Calculations on the iron indium phosphide FeIn15P16 (space group I-43m) with r2SCAN+rVV10 yield a shear elastic modulus of 33 GPa and a Young's modulus of 85 GPa.
Calculations on GaSiAsSe (space group R3m) with HSE06 hybrid DFT yield a theoretical E_gap of 1.68 eV.
With r2SCAN+rVV10, we obtain for K3Na2In4I9 (space group I4/mmm) a bulk modulus of 16 GPa.
With the study of doping limits (r2SCAN, against HSE06's band edges), we obtain for CuPt-ordered In2AsP an n-type doping limit below the CBM of -1.06 eV and an E_pin(p-type) − E_VBM of -0.48 eV.
Calculations on bismuth arsenide (space group R32) (nonmagnetic calculation) with r2SCAN+rVV10 yield a formation energy per atom of 0.05 eV atom⁻¹.
With r2SCAN meta-GGA, we obtain for PaFe2Ga (space group Fm-3m) a cell volume per atom of 16.1 Å3/atom.
With HSE06 hybrid DFT, we obtain for CdGaPS (space group R3m) a theoretical minimum direct band gap of 2.20 eV and a theoretical band-gap energy (incl. SOC) of 2.17 eV.
With r2SCAN meta-GGA, we obtain for the (110) BeSiB2 surface (space group I41/amd) a work function Φ of 4.14 eV.